At the DFT-r2SCAN level, the (101̄4) surface plane of minrecordite (CaZnC₂O₆) shows an ionisation energy of 6.50 eV.